1. Ti2Re in P-3m1: the bands' velocities (r2SCAN, with PBEsol's spin-orbit correction) plasma energy in r2SCAN 4.28 eV
2. sulvanite-type Cu3NbTe4: r2SCAN+rVV10 shear modulus 25 GPa, Young's modulus 62 GPa